DFT results

r2SCAN run on Y₂Sc₂InN₅ (C2) finished: harmonic mean of the directional hole effective masses = 0.457 m_0, median of the energy distribution of optical transitions = 5.522 eV, relative energy vs. Imm2 ordering = -4.986 meV per atom
SCC-DFTB+LJ (tight binding) run on C₁₀H₁₈ (P2₁/c), at 2 GPa (remark: doubtful) finished: harmonic mean of the directional hole effective masses = 2.202 m_0
LDA run on ordered In₀.₄Al₀.₆P (R3m), +2% biaxial strain in the (0001) plane, other dimensions held finished: harmonic mean of the directional hole effective masses = 0.259 m_0
GFN1-xTB (tight binding) run on Si₂C₃ (C2/m), +1% uniaxial strain along [100] (remark: doubtful) finished: harmonic mean of the directional hole effective masses = 0.820 m_0
r²SCAN+SOC run on C₆H₆Te₆ (P2₁/c) (remark: doubtful) finished: harmonic mean of the directional hole effective masses = 1.346 m_0
r2SCAN run on La₂YAlO₆ (R3̄) finished: harmonic mean of the directional hole effective masses = 1.459 m_0
rVV10 run on C28H26Sn2 (P-1) (remark: doubtful) finished: harmonic mean of the directional hole effective masses = 2.887 m_0
PBEsol run on LiLuNiSi (F4̄3m) finished: harmonic mean of the directional hole effective masses = 0.349 m_0